First-principles data

Q: What does rev-vdW-DF2 give for the (001) face of tetragonal AlFeGe [#129] (16.4-Å-thick slab)?
A: The work function is 4.24 eV.

Task: estimate the GGA-PBEsol result for the (001) face of tetragonal RhIr2 [#141] (22.9-Å-thick slab).
Answer: work function 5.43 eV

Q: What does mTASK give for a (100)-oriented film of SnMgP (around 9 Å in thickness, indices relative to the ordered structure's axes, outermost Mg exchanged for Cd)?
A: The work function is 3.51 eV.

Task: estimate the HSE result for the (110) face of monoclinic AlV8Ge2 [#12] (7.9-Å-thick slab).
Answer: work function 3.92 eV